DFT results

D023 ZrAl3 [I4/mmm], Ta substituting for Zr, 25% Ta; GGA-PBEsol; a 3.958 Å; c-axis lattice parameter 17.02 Å; average bond length at the dopant site (12 nearest neighbors) 2.854 Å; relative change in mean atomic volume -2.367 %